Simulation summary

## 4H-SiC, Ag_C, 4H polytype, hexagonal (h) C site, charge +3
PBEsol (partly with r²SCAN force constants) + T-matrix results
remark: not checked against measurements; the defect's scattering is probably a little low; a weak resonance can come from the cell's size; from a small supercell, whose images affect the defect strongly
resonant phonon-scattering frequency: 1.7 THz

## diamond cubic Si, Cu_Si, charge -1
HSE06 (partly with r²SCAN force constants) + T-matrix results
remark: not checked against measurements; rough, as its electronic state depends on the k-points; the force constants are rough
resonant phonon-scattering frequency: 2.2 THz

## wurtzite AlN, As_i, charge -1
HSE06 (partly with r²SCAN force constants) + T-matrix results
remark: not checked against measurements; the defect's scattering is probably a little low; a weak resonance can come from the cell's size; rough, as a distortion around the defect is nearly unstable
resonant phonon-scattering frequency: 2.1 THz

## α-Al2O3 in R-3c, Hf on Al's site, charge +1
r²SCAN + T-matrix results
remark: not checked against measurements; the defect's scattering is probably a little low; a weak resonance can come from the cell's size
resonant phonon-scattering frequency: 3.5 THz

## cubic BAs in No. 216, Al_B, neutral
HSE06 (partly with r²SCAN force constants) + T-matrix results
remark: not checked against measurements
resonant phonon-scattering frequency: 4.1 THz

## C in No. 227, N_i, neutral, 1 unpaired electron
PBEsol (partly with r²SCAN force constants) + T-matrix results
remark: not checked against measurements; leaves out scattering by the defect's spin or reorientation; from a small supercell, whose images affect the defect strongly
resonant phonon-scattering frequency: 10 THz

## rutile GeO2 in P42/mnm, Y on Ge's site, charge -1
r²SCAN + T-matrix results
remark: not checked against measurements; the defect's scattering is probably a little low; a weak resonance can come from the cell's size; rough, as an atom is too loosely held to be harmonic
resonant phonon-scattering frequency: 1.1 THz

## β-Si3N4, P_N, 6h N site, charge +1, 1 unpaired electron
PBEsol (partly with r²SCAN force constants) + T-matrix results
remark: not checked against measurements; the defect's scattering is probably a little low; a weak resonance can come from the cell's size; leaves out scattering by the defect's spin or reorientation; this method makes the pure crystal's conductivity far too high; rough, as an atom is too loosely held to be harmonic
resonant phonon-scattering frequency: 2.3 THz

## zinc-blende GaAs in F-43m, Ca on Ga's site, charge -1
HSE06 (partly with r²SCAN force constants) + T-matrix results
remark: not checked against measurements; the defect's scattering is probably a little low; a weak resonance can come from the cell's size; from a small supercell, whose images affect the defect strongly
resonant phonon-scattering frequency: 1.4 THz

## zinc-blende InAs in F-43m, interstitial Li, charge +1
r²SCAN + T-matrix results
remark: not checked against measurements; the defect's scattering is probably a little low; a weak resonance can come from the cell's size; the host's gap nearly or wholly closes in this functional
resonant phonon-scattering frequency: 2.4 THz

## hexagonal GaN, F_N, neutral, F relaxed off the site, like an interstitial beside a vacancy
r²SCAN + T-matrix results
remark: not checked against measurements; rough, as an atom is too loosely held to be harmonic
resonant phonon-scattering frequency: 2.0 THz

## ZB InP, Cu_i, charge +1
HSE06 (partly with r²SCAN force constants) + T-matrix results
remark: not checked against measurements; the defect's scattering is probably a little low; a weak resonance can come from the cell's size; rough, as it relaxed to another structure than r2SCAN's; that move may be an artifact of one k-point
resonant phonon-scattering frequency: 1.4 THz